When Hf substituting for Ta (site 2 of 2) in Ta4TiC5 (R-3m) (1 in 16) is calculated with r2SCAN, the a is 3.146 Å, the lattice parameter c is 38.45 Å, the mean dopant–neighbour distance over the 6 closest atoms is 2.260 Å and the lattice volume change on a per-atom basis is 0.520 %.
When substitutional P on the Se site (site 6 of 6) in TaW₃Se₆Te₂ (P3m1, #156) (1 of 18 replaced) is calculated with rVV10, the ΔE_sub is 0.9 eV.
We ran r2SCAN on Mg₃Y₂Cu(101̄0) (P6₃/mmc, #194) (5.1 Å thick layer) and found that its E_vac − E_F is 3.3 eV.
When VSnS₄ (Imma, #74) is calculated with MACE-MPA-0 (machine-learned potential) (remark: without LO-TO splitting), the highest-frequency Γ mode without LO–TO splitting is 309 cm-1.
When Sc₃NO₃(010) (P2₁/m, #11) (7.8 Å thick layer) is calculated with HLE16, the electron affinity is 4.1 eV.
When a neutral vacancy on the Zr sublattice (site 2 of 2) in Zr₂TiGeO₈ (Cmm2, #35) (24-atom simulation cell, with respect to the elemental phases) is calculated with PET-OMat-S (machine-learned potential), the ΔE_f is 15.2 eV.
When CaAg₂Sn(001) (Pmmn, #59) (10.6 Å thick layer) is calculated with HSE06, the electronic density of states near the Fermi level (within about 0.2 eV) is 0.176 states/eV per atom.
When HfZrS3Te (P-3m1) is calculated with rev-vdW-DF2, the electronic density of states near the Fermi level (within about 0.4 eV) is 0.286 states/eV per atom.
We ran PBEsol on substitutional Os on the Fe site (site 2 of 4) in Fe₁₃Ge₃ (Pm3̄m, #221) (1 of 26 replaced) and found that its ΔE_sub is 0.5 eV.
When pyrite-type SiN₂ is calculated with LDA, the computed direct gap E_g,dir is 5.747 eV.
We ran PBEsol on CdHg₃Se₂Te₂(112̄0) (R3m, #160) (4.5 Å thick layer) and found that its surface energy per unit area is 0.2 J m⁻².
When substitutional S on the N site in H₆AsNO₄ (I4̄2d, #122) (1 of 4 replaced) is calculated with EV93 (remark: doubtful: the cell's symmetry or starting geometry may have kept it from a lower structure), the computed largest eigenvalue gap in the neighborhood of the Fermi level is 1.611 eV and the computed E_LUMO − E_HOMO is 0.000 eV.
When Ti₅Sb(010) (Cmmm, #65) (19.5 Å thick layer) is calculated with r2SCAN, the E_vac − E_F is 4.4 eV.
When substitutional Na on the vanadium site in L12 VRh₃ (1 of 8 replaced) is calculated with SevenNet-0 (machine-learned potential), the ΔE_sub is 1.7 eV.
When the (10-10) surface of Ca2PdAl3 (P63/mmc) (9.7 Å film) is calculated with PBEsol, the E_vac − E_F is 3.1 eV.
When LaPdCd(101̄0) (P6̄2m, #189) (13.2 Å thick layer) is calculated with PBEsol, the electronic density of states near the Fermi level (within about 0.2 eV) is 0.799 states/eV per atom.
We ran r2SCAN on neutral antisite Mg on the Al sublattice (site 2 of 4) in Mg₃LaAl₈ (P3, #143) (36-atom simulation cell, with respect to the elemental phases) and found that its ΔE_f is 0.4 eV.
We ran HSEsol on Mg₂HgZnTe₄(112̄0) (P3m1, #156) (6.7 Å thick layer) and found that its computed band gap is 2.6 eV.
We ran r2SCAN on a neutral vacancy on the Bi sublattice (next to 8 Bi and 4 La) in CaLaBi₆ (P4/mmm, #123) (32-atom simulation cell, with respect to the elemental phases) (remark: doubtful) and found that its ΔE_f is 0.4 eV.
When SrCoNi₂(112̄0) (R3̄m, #166) (4.0 Å thick layer) is calculated with r2SCAN, the surface energy per unit area is 1.4 J m⁻².
When NbIr₃(311) (Pm3̄m, #221) (3.5 Å thick layer) is calculated with HSE06 (remark: doubtful: it includes the strain energy of another functional's geometry), the surface energy per unit area is 3.5 J m⁻².
When BeZnS₂(100) (Pna2₁, #33) (12.4 Å thick layer) is calculated with SCAN+rVV10, the VBM depth below vacuum is 6.5 eV.
When Zr₃SeS (Cmcm, #63) is calculated with LDA (remark: doubtful: it includes the strain energy of another functional's geometry), the formation energy from the elements is -1.3 eV/atom.
When Cu₂InGaSe₂Te₂(100) (C2, #5) (11.8 Å thick layer) is calculated with PBEsol, the surface energy per unit area is 0.6 J m⁻².